{"formula": "AlGa2AsSb2", "sg": "I-4m2", "xc": "SevenNet-0 (machine-learned potential)", "remark": "without LO-TO splitting", "ω_max(Γ) [1/cm]": 206}
{"formula": "HfTiN", "sg": "Cmmm", "xc": "PBE", "remark": "without LO-TO splitting", "ω_max(Γ) [1/cm]": 590}
{"formula": "TiNbSi4", "sg": "F222", "xc": "PET-MAD-S 1.6 (machine-learned potential)", "remark": "without LO-TO splitting", "ω_max(Γ) [1/cm]": 410}
{"formula": "PdPtSi2", "sg": "P21/m", "xc": "PBE", "remark": "without LO-TO splitting", "ω_max(Γ) [1/cm]": 378}
{"formula": "ZnCdMg2O4", "sg": "R-3m", "xc": "SevenNet-0 (machine-learned potential)", "remark": "without LO-TO splitting", "ω_max(Γ) [1/cm]": 546}
{"formula": "Hf4CN2", "sg": "I4/mmm", "xc": "PET-OMat-S (machine-learned potential)", "remark": "without LO-TO splitting", "ω_max(Γ) [1/cm]": 642}
{"formula": "NiCoFe", "sg": "I4mm", "xc": "SevenNet-0 (machine-learned potential)", "remark": "doubtful: it relaxed to a cell whose proportions differ from the given one's by over 8%; without LO-TO splitting", "ω_max(Γ) [1/cm]": 239}
{"formula": "PdPtFe2", "sg": "Pmmm", "xc": "MACE-MPA-0 (machine-learned potential)", "remark": "without LO-TO splitting", "ω_max(Γ) [1/cm]": 203}